First-principles data

Task: estimate the r²SCAN result for an O atom (bonded to 2 Ga and 1 Zn; 2.74 Å from the defect) at interstitial H (charge -1; as H on metal; nearest metals Zn at 1.6 Å, Zn at 1.7 Å, Ga at 2.8 Å, Ga at 3.3 Å and Zn at 3.4 Å) in a-GaZnO (Ga:Zn = 1:1) (remark: such values missed their lab check; a learned potential made the glass; usually not the lowest form at this charge; includes a lasting rearrangement of the glass).
Answer: ¹⁷O quadrupolar coupling constant C_Q 3.72 MHz and asymmetry ηQ of the quadrupole coupling tensor 0.70

Task: estimate the r²SCAN result for an O atom (bonded to 1 In and 2 Ga; 3.47 Å from the defect) at interstitial H (charge -1; as H on metal; nearest metals In at 1.8 Å, Ga at 2.5 Å, Ga at 2.8 Å, Ga at 2.9 Å and Ga at 3.0 Å) in a-InGaO (In:Ga = 2:1) (remark: such values missed their lab check; a learned potential made the glass; usually not the lowest form at this charge; includes a lasting rearrangement of the glass).
Answer: ¹⁷O quadrupolar coupling constant C_Q 5.88 MHz and asymmetry ηQ of the quadrupole coupling tensor 0.10

Q: What does HSE06 on r²SCAN geometries give for an O atom (bonded to 2 Ga and 1 Zn; 2.55 Å from the defect) at an O vacancy with one H 2.9 Å away (charge -1; as H on metal; the missing O was bonded to 1 In, 1 Ga and 2 Zn; the metals nearest to the vacant site are Ga at 1.7 Å, In at 1.9 Å, Zn at 2.2 Å, Zn at 2.3 Å and In at 3.6 Å) in amorphous oxide with a metal composition of In:Ga:Zn = 3:2:1 (remark: such values missed their lab check; a learned potential made the glass; it may ionize in a larger cell; metals trap two of the electrons, and in HSE06 such forms are almost never as stable as charge +1)?
A: The ¹⁷O quadrupolar coupling constant C_Q is 5.90 MHz.

Q: What does LAK on r²SCAN geometries give for an O atom (bonded to 3 Ga; 2.87 Å from the defect) at an O vacancy (charge 0; the missing O was bonded to 3 Ga; nearest metals Ga at 1.5 Å, Ga at 1.5 Å, Ga at 3.4 Å, Ga at 3.7 Å and Ga at 3.7 Å) in a-InGaO (In:Ga = 1:5) (remark: such values missed their lab check; a learned potential made the glass; includes a lasting rearrangement of the glass)?
A: The ¹⁷O quadrupolar coupling constant C_Q is 4.56 MHz.

Task: estimate the r²SCAN result for an O atom (bonded to 2 In and 2 Zn at 2.03 to 2.22 Å) in a-InZnO (In:Zn = 2:1) (defect-free quenched configuration #8) (remark: such values missed their lab check; a learned potential made the glass).
Answer: ¹⁷O quadrupolar coupling constant C_Q -1.97 MHz and asymmetry ηQ of the quadrupole coupling tensor 0.83

Q: What does LAK on r²SCAN geometries give for an O atom (bonded to 3 In and 1 Ga; 3.23 Å from the defect) at an O vacancy holding one H (charge +1; as H on metal; the missing O was bonded to 2 In and 2 Ga; nearest metals Ga at 1.6 Å, In at 2.2 Å, In at 2.3 Å, Ga at 2.6 Å and Ga at 3.6 Å) in a-InGaO (In:Ga = 1:1) (remark: such values missed their lab check; a learned potential made the glass)?
A: The ¹⁷O quadrupolar coupling constant C_Q is -2.46 MHz.

Q: What does HSE06 on r²SCAN geometries give for an O atom (bonded to 1 In, 1 Ga and 2 Zn at 1.98 to 2.22 Å) in amorphous In-Ga-Zn oxide (In:Ga:Zn = 1:1:4) (defect-free, quenched sample 6) (remark: such values missed their lab check; a learned potential made the glass)?
A: The ¹⁷O quadrupolar coupling constant C_Q is 1.69 MHz.

Q: What does HSE06 on r²SCAN geometries give for an O atom (bonded to 3 Ga at 1.84 to 1.93 Å) in a-GaZnO (Ga:Zn = 5:1) (defect-free quenched configuration #8) (remark: such values missed their lab check; a learned potential made the glass)?
A: The ¹⁷O quadrupolar coupling constant C_Q is 4.93 MHz.

Task: estimate the HSE06 on r²SCAN geometries result for an O atom (bonded to 4 In; 3.20 Å from the defect) at an O vacancy (charge +2; the missing O was bonded to 4 In; nearest metals In at 2.4 Å, In at 2.4 Å, In at 2.4 Å, In at 2.5 Å and In at 3.1 Å) in amorphous In2O3 (remark: such values missed their lab check; a learned potential made the glass).
Answer: ¹⁷O quadrupolar coupling constant C_Q 3.52 MHz

Q: What does LAK on r²SCAN geometries give for an O atom (bonded to 1 Ga and 2 Zn; 2.58 Å from the defect) at interstitial H (charge -1; as H on metal; nearest metals Zn at 1.6 Å, Zn at 1.7 Å, Zn at 2.3 Å, Zn at 2.5 Å and Ga at 2.9 Å) in a-GaZnO (Ga:Zn = 1:2) (remark: such values missed their lab check; a learned potential made the glass; usually not the lowest form at this charge)?
A: The ¹⁷O quadrupolar coupling constant C_Q is 4.16 MHz.

Q: What does HSE06 on r²SCAN geometries give for an O atom (bonded to 3 Ga; 3.44 Å from the defect) at an O vacancy (charge 0; the missing O was bonded to 3 Ga; nearest metals Ga at 1.5 Å, Ga at 1.6 Å, Ga at 2.6 Å, Ga at 3.5 Å and Zn at 3.5 Å) in amorphous In-Ga-Zn oxide (In:Ga:Zn = 1:4:1) (remark: such values missed their lab check; a learned potential made the glass)?
A: The ¹⁷O quadrupolar coupling constant C_Q is 5.44 MHz.

Q: What does LAK on r²SCAN geometries give for an O atom (bonded to 3 Ga; 3.40 Å from the defect) at an O vacancy holding two H (charge +2; as one H on metal and a hydroxyl; the missing O was bonded to 3 Ga; nearest metals Ga at 1.9 Å, Ga at 2.3 Å, Ga at 2.5 Å, Ga at 2.7 Å and Ga at 2.9 Å) in amorphous Ga2O3 (remark: such values missed their lab check; a learned potential made the glass)?
A: The ¹⁷O quadrupolar coupling constant C_Q is 4.96 MHz.

Task: estimate the LAK on r²SCAN geometries result for an O atom (bonded to 2 In and 1 Zn; to 2 In and 2 Zn without the defect; 1.55 Å from the defect) at interstitial H (charge +1; as a hydroxyl; nearest metals Zn at 2.3 Å, Zn at 2.4 Å, Zn at 2.5 Å, Zn at 2.6 Å and Zn at 3.1 Å) in a-InZnO (In:Zn = 1:5) (remark: such values missed their lab check; a learned potential made the glass).
Answer: ¹⁷O quadrupolar coupling constant C_Q 2.64 MHz

Task: estimate the r²SCAN result for an O atom (bonded to 2 In, 1 Ga and 1 Zn; 2.54 Å from the defect) at interstitial H (charge +1; as a hydroxyl; nearest metals Zn at 2.4 Å, Ga at 2.5 Å, In at 2.7 Å, Zn at 2.8 Å and Zn at 2.9 Å) in amorphous oxide with a metal composition of In:Ga:Zn = 1:2:1 (remark: such values missed their lab check; a learned potential made the glass).
Answer: ¹⁷O quadrupolar coupling constant C_Q 4.13 MHz and asymmetry ηQ of the quadrupole coupling tensor 0.48

Q: What does HSE06 on r²SCAN geometries give for an O atom (bonded to 3 Ga at 1.87 to 2.15 Å) in a-InGaO (In:Ga = 1:2) (defect-free quenched configuration #7) (remark: such values missed their lab check; a learned potential made the glass)?
A: The ¹⁷O quadrupolar coupling constant C_Q is 4.55 MHz.

Task: estimate the r²SCAN result for an O atom (bonded to 3 In and 1 Zn at 2.17 to 2.27 Å) in amorphous oxide with a metal composition of In:Ga:Zn = 2:1:3 (defect-free quenched configuration #4) (remark: such values missed their lab check; a learned potential made the glass).
Answer: ¹⁷O quadrupolar coupling constant C_Q -1.97 MHz and asymmetry ηQ of the quadrupole coupling tensor 0.43

Task: estimate the r²SCAN result for an O atom (bonded to 4 Zn; 2.65 Å from the defect) at an O vacancy holding two H (charge +2; as one H on metal and a hydroxyl; the missing O was bonded to 1 In and 3 Zn; nearest metals Zn at 1.7 Å, In at 1.9 Å, Zn at 2.2 Å, Zn at 2.7 Å and In at 3.3 Å) in a-InZnO (In:Zn = 1:2) (remark: such values missed their lab check; a learned potential made the glass).
Answer: ¹⁷O quadrupolar coupling constant C_Q 2.00 MHz and asymmetry ηQ of the quadrupole coupling tensor 0.56

Q: What does HSE06 on r²SCAN geometries give for an O atom (bonded to 1 In and 3 Zn; 3.36 Å from the defect) at interstitial H (charge +1; as a hydroxyl; nearest metals Zn at 2.3 Å, Zn at 2.3 Å, Zn at 2.6 Å, In at 2.6 Å and In at 2.8 Å) in a-InZnO (In:Zn = 1:1) (remark: such values missed their lab check; a learned potential made the glass)?
A: The ¹⁷O quadrupolar coupling constant C_Q is -2.00 MHz.

Q: What does LAK on r²SCAN geometries give for an O atom (bonded to 1 Ga and 2 Zn; 2.86 Å from the defect) at interstitial H (charge -1; as H on metal; nearest metals Zn at 1.7 Å, Zn at 1.7 Å, Ga at 2.9 Å, Zn at 3.2 Å and Zn at 3.2 Å) in amorphous Ga-Zn oxide (Ga:Zn = 1:5) (remark: such values missed their lab check; a learned potential made the glass; usually not the lowest form at this charge)?
A: The ¹⁷O quadrupolar coupling constant C_Q is 4.33 MHz.

Task: estimate the LAK on r²SCAN geometries result for an O atom (bonded to 2 In, 1 Ga and 1 Zn; 2.94 Å from the defect) at interstitial H (charge +1; as a hydroxyl; nearest metals Ga at 2.3 Å, Ga at 2.6 Å, In at 2.6 Å, In at 3.0 Å and Ga at 3.0 Å) in amorphous In-Ga-Zn oxide (In:Ga:Zn = 2:3:1) (remark: such values missed their lab check; a learned potential made the glass).
Answer: ¹⁷O quadrupolar coupling constant C_Q -2.18 MHz

Q: What does LAK on r²SCAN geometries give for an O atom (bonded to 1 In and 2 Ga; 2.87 Å from the defect) at an O vacancy (charge +2; the missing O was bonded to 1 In and 1 Ga; nearest metals In at 2.3 Å, Zn at 2.9 Å, Ga at 3.1 Å, In at 3.2 Å and In at 3.3 Å) in non-crystalline InGaZnO4 formed by cooling at 3 kelvin per picosecond (remark: such values missed their lab check; a learned potential made the glass; includes a lasting rearrangement of the glass)?
A: The ¹⁷O quadrupolar coupling constant C_Q is 4.84 MHz.

Q: What does HSE06 on r²SCAN geometries give for an O atom (bonded to 2 Ga and 1 Zn; 2.88 Å from the defect) at an O vacancy with one H 2.2 Å away (charge -1; as H on metal; the missing O was bonded to 4 In; the metals nearest to the vacant site are In at 1.8 Å, In at 2.0 Å, In at 2.4 Å, In at 2.6 Å and In at 3.7 Å) in amorphous oxide with a metal composition of In:Ga:Zn = 3:1:1 (remark: such values missed their lab check; a learned potential made the glass; it may ionize in a larger cell; metals trap two of the electrons, and in HSE06 such forms are almost never as stable as charge +1)?
A: The ¹⁷O quadrupolar coupling constant C_Q is 4.35 MHz.

Task: estimate the HSE06 on r²SCAN geometries result for an O atom (neighbours Ga at 1.92 Å (which has 4 O), In at 2.21 Å (5 O), In at 2.32 Å (5 O), In at 2.48 Å (6 O); 3.15 Å from the defect) at an O vacancy holding one H (charge +1; as H on metal; the missing O was bonded to 2 In and 2 Ga; nearest metals Ga at 1.9 Å, In at 2.3 Å, Ga at 2.4 Å, In at 2.5 Å and Ga at 3.4 Å) in a-InGaO (In:Ga = 3:1) (remark: such values missed their lab check; a learned potential made the glass; the structure isn't a minimum in HSE06; includes a lasting rearrangement of the glass).
Answer: ¹⁷O quadrupolar coupling constant C_Q 2.88 MHz and asymmetry ηQ of the quadrupole coupling tensor 0.76

Task: estimate the HSE06 on r²SCAN geometries result for an O atom (bonded to 3 Ga; 2.53 Å from the defect) at an O vacancy (charge +2; the missing O was bonded to 2 Ga and 1 Zn; nearest metals Zn at 1.9 Å, Ga at 1.9 Å, Ga at 3.0 Å, Zn at 3.3 Å and Ga at 3.5 Å) in amorphous Ga-Zn oxide (Ga:Zn = 2:1) (remark: such values missed their lab check; a learned potential made the glass).
Answer: ¹⁷O quadrupolar coupling constant C_Q 6.57 MHz

Task: estimate the HSE06 on r²SCAN geometries result for an O atom (bonded to 1 Ga and 2 Zn; 3.66 Å from the defect) at an O vacancy holding one H (charge -1; as H on metal; the missing O was bonded to 1 Ga and 3 Zn; nearest metals Zn at 1.5 Å, Ga at 1.7 Å, Zn at 2.0 Å, Zn at 2.3 Å and Ga at 3.4 Å) in amorphous oxide with a metal composition of In:Ga:Zn = 1:3:6 (remark: such values missed their lab check; a learned potential made the glass; metals trap two of the electrons, and in HSE06 such forms are almost never as stable as charge +1).
Answer: ¹⁷O quadrupolar coupling constant C_Q 4.53 MHz

Q: What does r²SCAN give for an O atom (bonded to 1 In and 3 Zn; 2.94 Å from the defect) at an O vacancy with one H 3.4 Å away (charge -1; as H on metal; the missing O was bonded to 3 In and 1 Zn; the metals nearest to the vacant site are In at 1.7 Å, Zn at 2.0 Å, Zn at 2.2 Å, Zn at 2.7 Å and Zn at 3.0 Å) in a-InZnO (In:Zn = 1:3) (remark: such values missed their lab check; a learned potential made the glass; it may ionize in a larger cell; metals trap two of the electrons, and in HSE06 such forms are almost never as stable as charge +1)?
A: The ¹⁷O quadrupolar coupling constant C_Q is 4.09 MHz and the asymmetry ηQ of the quadrupole coupling tensor is 0.87.

Task: estimate the r²SCAN result for an O atom (bonded to 1 In and 2 Zn at 1.94 to 2.08 Å) in amorphous In-Ga-Zn oxide (In:Ga:Zn = 2:1:2) (defect-free, quenched sample 7) (remark: such values missed their lab check; a learned potential made the glass).
Answer: ¹⁷O quadrupolar coupling constant C_Q -2.95 MHz and asymmetry ηQ of the quadrupole coupling tensor 0.56

Q: What does LAK on r²SCAN geometries give for an O atom (bonded to 4 In; 2.96 Å from the defect) at an O vacancy holding one H (charge -1; as H on metal; the missing O was bonded to 3 In; nearest metals In at 1.8 Å, In at 2.1 Å, In at 2.4 Å, In at 3.4 Å and In at 3.6 Å) in amorphous In-Zn oxide (In:Zn = 5:1) (remark: such values missed their lab check; a learned potential made the glass; it may ionize in a larger cell; metals trap two of the electrons, and in HSE06 such forms are almost never as stable as charge +1)?
A: The ¹⁷O quadrupolar coupling constant C_Q is 2.97 MHz.